Simulation summary

## Cs4ZnSe3 (space group #2)
r²SCAN+rVV10 results
E_f: -1.27 eV per atom

## rocksaline MgWN2
r²SCAN+rVV10 results
rigidity modulus: 219 GPa
E: 522 GPa

## Ba8SnO6 (space group #139), (100) facet
r2SCAN meta-GGA results
r2SCAN-calculated energy of nondissociative adsorption of CH4: -0.17 eV

## IrCuBe2 (space group #225), hydrogen interstitial (H_i)
r2SCAN meta-GGA results
remark: in a cell of 16 atoms
interstitial hydrogen binding energy: -1.08 eV
partial atomic volume of a single added H atom: 3.8 Å^3